Crystal; Symmetry; Case; Method; Remark; Result
interstitial H near the interface of HfO2 on Ga-terminated GaAs(001); -; 5.4 Å into the GaAs from interface 2, the lower cation-terminated (001) face of GaAs against HfO2, bonded to 1 As + 1 Ga at charge +1, bonded to 1 Ga at charge -1; HSE06; "one site in one model; a metastable level; this method missed its lab check"; "vertical CTL from q = +1 to q = 0 with respect to the GaAs VBM 1.52 eV; E(q = 0, geometry of q = +1) − E(q = 0, relaxed geometry) 0.33 eV; vertical CTL from q = 0 to q = +1 with respect to the GaAs VBM 0.75 eV; E(q = +1, geometry of q = 0) − E(q = +1, relaxed geometry) 0.43 eV; ΔQ = (Σ m_i ΔR_i²)^½ between charge states +1 and 0 3.0 amu^½ Å"
bixbyite Sc2O3; -; gold interstitial (Au_i); r2SCAN; this charge state isn't settled; d_min(Au–O), q = +3 2.02 Å
Al3Nb; I4/mmm, tetragonal; vacancy-mediated migration of copper, on the Al sublattice, in a pair with one Al vacancy; r2SCAN; not checked against measurements; solute–vacancy binding energy (positive = attractive) -0.16 eV
polar orthorhombic (Pca21) Hf0.25Zr0.75O2 with Sc on 6.25% of the cation sites and compensating vacancies on 1.56% of the O sites; -; stress-free, one quasi-random Zr23Hf7Sc2O63 cell, uniform polarization reversal through the tetragonal structure; r2SCAN+rVV10; -; "volume per cation site at the transition state 33.66 Å3; calculated E_gap (at the transition state) 4.33 eV"